| crystal | space group | system | functional | calculated band gap E_g [eV] |
|---|---|---|---|---|
| PtMnSe₂S₂ | Cm | SL with (m, n) = (1, 1) | PBEsol+DMFT | 0.24 |